DFT results

When tetragonal ordered Y3ZnAl0.5In1.5 [No. 107] is calculated with HISS, the computed energy band gap is 0.00 eV.
When tetragonal indium(III) phosphide (InP) [No. 87] (P = 2 GPa) is calculated with SOGGA (remark: doubtful), the electronic density of states near the Fermi level (within about 0.2 eV) is 0.367 states/eV per atom.
When Rb2InLuS4 [P2/m] is calculated with DFT (PBEsol), the compression modulus is 48 GPa.
When Ca2SF2 [P-3m1] (+3% shear strain between [0001] and [1-100]) is calculated with HSE06 hybrid DFT, the computed energy band gap is 4.74 eV.
When tetragonal NaLiCdTiO4 [No. 82] (+3% (001) biaxial strain, out-of-plane dimension fixed) is calculated with r²SCAN+D3(BJ), the mean electronic dielectric constant ε_∞ is 3.322, the isotropically averaged refractive index n(λ → ∞) is 1.823 and the optical birefringence (extraordinary minus ordinary) is 0.046.
We ran DFT (PBEsol) on Ta2W2Al [I4/mmm] and found that its computed energy band gap is 0.00 eV.
We ran r2SCAN meta-GGA on orthorhombic ordered Mg0.75Cd0.25O [No. 65] and found that its volume is 10.3 Å³/atom.
We ran DFT (PBEsol) on orthorhombic GaAl2P2N [No. 44] and found that its computed minimum direct band gap is 0.761 eV.